At the HSE06 level, RhAgCu2 [Pmm2] shows a theoretical band gap of 0.00 eV.
At the HSE06+D3 level, C8H9NOS [P-1, triclinic] (P = 1.5 GPa) shows a theoretical band gap of 4.49 eV.
At the HSE06 level, RhZr3 [Pm-3n, cubic] (in the Nb3Rh lattice) shows a theoretical band gap of 0.00 eV. In the lab, unstrained RhZr3 (phase not stated) shows a band gap of 0 eV (a metal, no gap).
At the HSE06 level, LiSe2V [P-3m1, trigonal] (P = 4 GPa) (remark: doubtful) shows a theoretical band gap of 0.96 eV.
At the vdW-DF-C09 level, anti-Ruddlesden–Popper Bi2Ca4O (applied [001]–[100] shear of +1.2%) shows a theoretical band gap of 0.79 eV.
At the r2SCAN+rVV10 level, Al7As3N2P2 [Cm, monoclinic] (in the Ga7N2P2As3 lattice) shows a theoretical band gap of 1.30 eV.
According to r2SCAN, MnSe8Ti4 [R-3m, rhombohedral] has a theoretical band gap of 0.00 eV.
At the r2SCANh level, Cu2ZnSiSe4 [Pmn21] shows a theoretical band gap of 1.61 eV. In experiments on it, the band gap is 2.2 eV (wurtz-stannite, 300 K, indirect).
According to AM05, FeGa3 [P42/mnm, tetragonal] has a theoretical band gap of 0.42 eV.
According to optB88-vdW, In2Sb4N3P3 [P3m1] has a theoretical band gap of 0.00 eV.
At the PBEsol+DMFT level, FeRh4In5 [P4/mmm] shows a theoretical band gap of 0.00 eV.
At the QSGW level, antiperovskite Ca3OSn [Pm-3m, cubic] (biaxial ε_∥ = +1.5%, (110) plane) shows a theoretical band gap of 0.78 eV.